DFT results

CoNi3Mn2 (P2/m, no. 10)
functional: GGA-PBEsol
remark: not the ground state
mean distance from the Mn site to its 11 nearest neighbours: 2.475 Å